DFT results

HSE06@PBE run on Zr2HfO6 (space group I4/mmm) finished: calculated minimum direct band gap = 5.545 eV